Computed values

When rhombohedral Sn4As3Se (R-3m, no. 166) is calculated with r2SCAN, the ΔE_f is -0.11 eV/atom.
We ran r2SCAN+U+rVV10 on monoclinic VF4 (P2_1/c, no. 14) and found that its ρ is 3.49 g/cm^3 and its formation energy with respect to competing phases is -37 meV per atom. As measured, it has a density of 3.15 g/cm³ (293 K, pyknometry).
When rhombohedral ZrCa2N2 (R-3m, no. 166) is calculated with r2SCAN+rVV10, the reflectance contrast between polarisations at 1064 nm is 55 points.
We ran HSE06+D3 on triclinic C10H17 (P-1, no. 2) and found that its cell volume per atom is 7.8 Å³/atom.
We ran r2SCAN on the hexagonal Ti2CsSbO6(11-23) surface (P6_3, no. 173) and found that its E_surf is 0.44 J/m².
We ran r2SCAN on cubic Al2K8O7 (Pa-3, no. 205) and found that its ρ is 2.65 g/cm^3, its formation energy with respect to competing phases is 58 meV per atom and its atomisation energy per atom is 3.94 eV/atom.
When monoclinic Y4C7 (P2_1/c, no. 14) is calculated with HSE06, the magnetic moment is 0.00 μB per atom.
When rhombohedral Al4Be20RuCo4Si (R3m, no. 160) (gap: own, wavelength: 365, period: 100, width: 30, height: 150) is calculated with Meep, on r2SCAN with the gap of VASP's r2SCAN, the wire-grid extinction ratio (ER) at λ = 365 nm is 53.2 dB and the optical transmission through the wire-grid polarizer (WGP) at 365 nm is 59 %.
When InSbSiO6 (P312) is calculated with HSE06, the calculated band gap is 4.28 eV.
We ran HSE06 on cubic Ir2CdO4 (Fd-3m, no. 227) and found that its calculated E_g^dir is 1.90 eV.
We ran at 0 K, r2SCAN+rVV10 on As2TeS2 (C2) and found that its maximum r_ij^S is 11.36 pm/V, its maximum clamped electro-optic figure of merit n³r is 341.3 pm/V and its constant-strain n³r normalised by the permittivity along the field for the most favourable direction is 24.84 pm/V.
When PbMnTaO5 (Pbam) is calculated with r2SCAN, the shear modulus G is 53 GPa and the Young modulus is 138 GPa.
When hexagonal InAu2Sb (P-6m2, no. 187) is calculated with r2SCAN, the ΔE_f is -0.17 eV/atom.
We ran r2SCAN on monoclinic SrCs2SiS4 (P2_1/c, no. 14) and found that its cell volume per atom is 30.1 Å³/atom.
We ran r2SCAN on trigonal TiCaSiF2 (P3m1, no. 156) and found that its bulk modulus B_0 is 81 GPa.
When rhombohedral Mo3WAgK3O12 (R-3m, no. 166) is calculated with r2SCAN, the cell volume per atom is 12.0 Å³/atom.
We ran r2SCAN on the beta-CdP2(101) surface and found that its E_surf is 0.72 J/m².
When ScBO3 (P21/c) is calculated with HSE06, the calculated band gap is 6.33 eV.
When Ni2SbTe2 (P63/mmc) is calculated with r2SCAN, from the optical spectrum, the Drude plasma frequency is 3.42 eV.
We ran r2SCAN+rVV10 on Ba3SnS (Cmcm) and found that its magnetic moment is 0.00 μB per atom.
We ran Meep, on r2SCAN on tetragonal Pd2Ba2CsSi15 (I-4m2, no. 119) and found that its wire-grid extinction ratio (ER) at λ = 365 nm is 46.4 dB and its optical transmission through the wire-grid polarizer (WGP) at 365 nm is 61 %.
When monoclinic RuTiYO6 (C2/m, no. 12) is calculated with r2SCAN, the cell volume per atom is 12.2 Å³/atom.
We ran r2SCAN on tetragonal Mn4SbTe4 (I-4, no. 82) and found that its magnetic moment is 1.89 μB per atom.
When half-Heusler FeTaSb (temperature: 900, bands: hse06, carriers: holes, doping: 19) is calculated with perturbation theory (r2SCAN), the electronic dielectric constant supplied to AMSET is 19.4.